| compound | case | method | remark | result |
|---|---|---|---|---|
| bare W(110) | HfCl4 adsorbed on a full inhibitor layer of trimethoxy(phenyl)silane (bound by SiPh(OMe)3 → SiC9H13O3* + ½ H2; 1.3 per nm²), less one molecule per cell,, 1.48 nm² cell, gas at 10 Pa | transition-state theory on r2SCAN+rVV10 | not checked against measurements; with estimated vibrations | log10 of the equilibrium site occupancy (fraction of sites) by the intact molecule at 250 °C, neglecting reactions 0.0 |
| clean Ru(0001) | (2,4-dimethylpentadienyl)(ethylcyclopentadienyl)ruthenium adsorbed on a full inhibitor layer of acetic acid (bound by AcOH → C2H3O2* + ½ H2; 7.6 per nm²), 1.57 nm² slab cell, gas phase at 10 Pa | transition-state theory on r2SCAN+rVV10 | not checked against measurements; with estimated vibrations | log10 of the equilibrium site occupancy (fraction of sites) by the intact molecule at 250 °C, neglecting reactions -10.9 |
| methylated amorphous SiO2 with 2.8 × 10¹⁴ Si-CH3/cm² and 1.4 × 10¹⁴ OH/cm² (SiOCH model) | MoO2Cl2 adsorbed on a full inhibitor layer of trimethoxy(propyl)silane (bound by Si(nPr)(OMe)3 + H* → SiC5H13O2* + CH4O; 0.7 per nm²), 1.45 nm² slab cell, gas phase at 10 Pa | transition-state theory on rev-vdW-DF2//r2SCAN+rVV10 | not checked against measurements; one patch of a glass that a learned potential made; the slab may have a lower form; with estimated vibrations | log10 of the equilibrium site occupancy (fraction of sites) by the intact molecule at 400 °C, neglecting reactions -11.0 |
| bare TiN(100) | bis(ethylcyclopentadienyl)ruthenium adsorbed on a full inhibitor layer of 1-hexyne (bound by BuCCH → C6H9* + ½ H2; 5.6 per nm²), less one molecule per cell,, 1.78 nm² cell, gas at 10 Pa | transition-state theory on optB88-vdW//r2SCAN+rVV10 | not checked against measurements; its electronic state is in doubt; with estimated vibrations | log10 of the equilibrium site occupancy (fraction of sites) by the intact molecule at 250 °C, neglecting reactions -6.6 |
| amorphous HfO2 surface with an OH density of 6.7 nm⁻² | bis(cyclopentadienyl)dimethylhafnium adsorbed on a full inhibitor layer of bis(dimethylamino)dimethylsilane (bound by SiMe2(NMe2)2 + H* → SiC4H12N* + C2H7N; 1.7 per nm²), 1.19 nm² slab cell, gas phase at 10 Pa | transition-state theory on r2SCAN+rVV10 | not checked against measurements; one patch of a glass that a learned potential made; with estimated vibrations | log10 of the equilibrium site occupancy (fraction of sites) by the intact molecule at 250 °C, neglecting reactions -8.8 |
| a-Si3N4 slab terminated by NH2 (4.3 nm⁻²) and NH (4.3 nm⁻²) | HfCl4 adsorbed on a full inhibitor layer of benzotriazole (bound by benzotriazole + NH2* → C6H4N3* + NH3; 3.4 per nm²), less one molecule per cell,, 1.16 nm² slab cell, gas phase at 10 Pa | transition-state theory on optB88-vdW//r2SCAN+rVV10 | not checked against measurements; one patch of a glass that a learned potential made; the slab has a lower form; with estimated vibrations | log10 of the equilibrium site occupancy (fraction of sites) by the intact molecule at 250 °C, neglecting reactions -1.3 |
| bare Cu(111) | RuO4 adsorbed on a full inhibitor layer of ethanethiol (bound by EtSH → C2H5S* + ½ H2; 6.1 per nm²), less one molecule per cell,, 1.48 nm² cell, gas at 10 Pa | transition-state theory on optB88-vdW//r2SCAN+rVV10 | not checked against measurements; the inhibitors move aside, over an unknown barrier; with estimated vibrations | log10 of the equilibrium site occupancy (fraction of sites) by the intact molecule at 250 °C, neglecting reactions 0.0 |
| amorphous Al2O3 with 7.2 OH per nm² | H2 adsorbed on a full inhibitor layer of aniline (bound by aniline + OH* → C6H6N* + H2O; 4.5 per nm²), 1.11 nm² cell, gas at 10 Pa | transition-state theory on HSE06-D3(BJ)//r2SCAN+rVV10 | r2SCAN+rVV10 missed its lab check on layers' densities and losses; one patch of a glass that a learned potential made; the slab has a lower form | log10 of the equilibrium site occupancy (fraction of sites) by the intact molecule at 250 °C, neglecting reactions -8.9 |
| bare Mo(110) | MoO2Cl2 adsorbed on a full inhibitor layer of benzenethiol (bound by PhSH → C6H5* + S* + ½ H2; 2.0 per nm²), 1.54 nm² cell, gas at 10 Pa | transition-state theory on rev-vdW-DF2//r2SCAN+rVV10 | not checked against measurements; with estimated vibrations | log10 of the equilibrium site occupancy (fraction of sites) by the intact molecule at 400 °C, neglecting reactions -1.0 |